First-principles data

* gaseous Mo(CO)2(NO), name: dicarbonyl(nitrosyl)molybdenum: binary-encounter-Bethe (BEB) theory on G0W0 levels//ωB97X-D3(BJ) (remark: not checked against measurements) total electron ionization cross section at 50 eV 14.8 Å², total electron ionization cross section at 70 eV 15.9 Å², total electron ionization cross section at 100 eV 15.9 Å², total electron ionization cross section at 200 eV 13.2 Å², total electron ionization cross section at 500 eV 8.02 Å², total electron ionization cross section at 1000 eV 4.94 Å²
* gaseous CoMe(CO)3, name: tricarbonyl(methyl)cobalt: binary-encounter-Bethe (BEB) theory on G0W0 levels//ωB97X-D3(BJ) (remark: not checked against measurements; a ground state's spin is unsure) total electron ionization cross section at 50 eV 14.5 Å², total electron ionization cross section at 70 eV 16.1 Å², total electron ionization cross section at 100 eV 16.5 Å², total electron ionization cross section at 200 eV 14.4 Å², total electron ionization cross section at 500 eV 9.25 Å², total electron ionization cross section at 1000 eV 5.85 Å²
* gaseous W(CO)5(thf), name: pentacarbonyl(tetrahydrofuran)tungsten: binary-encounter-Bethe (BEB) theory on Hartree-Fock orbitals with an ωB97M-V threshold (remark: not checked against measurements; its ionization threshold is unsure) total electron ionization cross section at 50 eV 26.2 Å², total electron ionization cross section at 70 eV 28.8 Å², total electron ionization cross section at 100 eV 28.9 Å², total electron ionization cross section at 200 eV 24.1 Å², total electron ionization cross section at 500 eV 14.8 Å², total electron ionization cross section at 1000 eV 9.10 Å²
* gaseous Mn(MeCp)(CO), name: carbonyl(methylcyclopentadienyl)manganese: binary-encounter-Bethe (BEB) theory on G0W0 levels//ωB97X-D3(BJ) (remark: not checked against measurements) total electron ionization cross section at 50 eV 20.5 Å², total electron ionization cross section at 70 eV 21.9 Å², total electron ionization cross section at 100 eV 21.7 Å², total electron ionization cross section at 200 eV 17.7 Å², total electron ionization cross section at 500 eV 10.7 Å², total electron ionization cross section at 1000 eV 6.61 Å²
* gaseous Ni(N2), name: (dinitrogen)nickel: binary-encounter-Bethe (BEB) theory on G0W0 levels//ωB97X-D3(BJ) (remark: not checked against measurements) total electron ionization cross section at 50 eV 7.89 Å², total electron ionization cross section at 70 eV 8.65 Å², total electron ionization cross section at 100 eV 8.96 Å², total electron ionization cross section at 200 eV 8.17 Å², total electron ionization cross section at 500 eV 5.60 Å², total electron ionization cross section at 1000 eV 3.65 Å²
* gaseous CuCp2, name: bis(cyclopentadienyl)copper: binary-encounter-Bethe (BEB) theory on G0W0 levels//ωB97X-D3(BJ) (remark: not checked against measurements) total electron ionization cross section at 50 eV 26.1 Å², total electron ionization cross section at 70 eV 27.8 Å², total electron ionization cross section at 100 eV 27.3 Å², total electron ionization cross section at 200 eV 22.4 Å², total electron ionization cross section at 500 eV 13.7 Å², total electron ionization cross section at 1000 eV 8.51 Å²
* gaseous Re(OH), name: hydroxorhenium: binary-encounter-Bethe (BEB) theory on G0W0 levels//ωB97X-D3(BJ) (remark: not checked against measurements) total electron ionization cross section at 50 eV 8.83 Å², total electron ionization cross section at 70 eV 9.01 Å², total electron ionization cross section at 100 eV 8.62 Å², total electron ionization cross section at 200 eV 6.81 Å², total electron ionization cross section at 500 eV 4.02 Å², total electron ionization cross section at 1000 eV 2.45 Å²
* gaseous TaCl3(OH), name: trichloro(hydroxo)tantalum: binary-encounter-Bethe (BEB) theory on G0W0 levels//ωB97X-D3(BJ) (remark: not checked against measurements) total electron ionization cross section at 50 eV 16.2 Å², total electron ionization cross section at 70 eV 17.0 Å², total electron ionization cross section at 100 eV 16.4 Å², total electron ionization cross section at 200 eV 12.9 Å², total electron ionization cross section at 500 eV 7.48 Å², total electron ionization cross section at 1000 eV 4.52 Å²
* gaseous Nb(NMe2)5, name: pentakis(dimethylamido)niobium: binary-encounter-Bethe (BEB) theory on G0W0 levels//ωB97X-D3(BJ) (remark: not checked against measurements) total electron ionization cross section at 50 eV 49.3 Å², total electron ionization cross section at 70 eV 51.7 Å², total electron ionization cross section at 100 eV 49.9 Å², total electron ionization cross section at 200 eV 39.3 Å², total electron ionization cross section at 500 eV 22.9 Å², total electron ionization cross section at 1000 eV 13.8 Å²
* gaseous LaCl, name: lanthanum monochloride: binary-encounter-Bethe (BEB) theory on G0W0 levels//ωB97X-D3(BJ) (remark: not checked against measurements; a ground state's spin is unsure; spin-contaminated) total electron ionization cross section at 50 eV 11.8 Å², total electron ionization cross section at 70 eV 11.4 Å², total electron ionization cross section at 100 eV 10.3 Å², total electron ionization cross section at 200 eV 7.48 Å², total electron ionization cross section at 500 eV 4.11 Å², total electron ionization cross section at 1000 eV 2.43 Å²
* gaseous CoCp(CO)(NCMe), name: (acetonitrile)(carbonyl)(cyclopentadienyl)cobalt: binary-encounter-Bethe (BEB) theory on Hartree-Fock orbitals with an ωB97M-V threshold (remark: not checked against measurements; its ionization threshold is unsure; a ground state's spin is unsure) total electron ionization cross section at 50 eV 20.9 Å², total electron ionization cross section at 70 eV 22.8 Å², total electron ionization cross section at 100 eV 22.8 Å², total electron ionization cross section at 200 eV 19.1 Å², total electron ionization cross section at 500 eV 11.9 Å², total electron ionization cross section at 1000 eV 7.36 Å²
* gaseous B(NH2)2, name: diamidoboron: binary-encounter-Bethe (BEB) theory on G0W0 levels//ωB97X-D3(BJ) (remark: not checked against measurements) total electron ionization cross section at 50 eV 7.35 Å², total electron ionization cross section at 70 eV 7.74 Å², total electron ionization cross section at 100 eV 7.52 Å², total electron ionization cross section at 200 eV 5.97 Å², total electron ionization cross section at 500 eV 3.51 Å², total electron ionization cross section at 1000 eV 2.13 Å²